First-principles data

Crystal, Space group, System, Theory, Calculated smallest valence-to-conduction band gap at the same k-point [eV]
rhombohedral KNbO3, R3m, ε_biax = +1% in the (0001) plane, r2SCANh, 4.556